Simulation summary

InGaZnO$_4$ glass, one Ar atom, at one cell's bottleneck, in a ring of 3 Ga, 2 In and 5 O atoms, centred 1.79 Å from the nearest atom of the undisturbed glass, closest contact Ar to O 2.47 Å, at the transition state
functional: r²SCAN+rVV10
remark: a learned potential made the glass; bonds of the glass change; a lower path may be missing
q$_{Bader}$(Ar): -0.04 e
largest single-atom displacement of the glass network: 1.40 Å
deformation energy of the glass: 2.66 eV
strain energy still stored in the matrix after removal of the gas species: 0.48 eV

amorphous La2Si2O7, one Ar atom, at one cell's lowest site, centred 2.63 Å from the nearest atom of the undisturbed glass, closest contact Ar to O 2.80 Å, at rest
functional: r²SCAN+rVV10
remark: a learned potential made the glass
q$_{Bader}$(Ar): -0.02 e
largest single-atom displacement of the glass network: 0.20 Å
deformation energy of the glass: 0.12 eV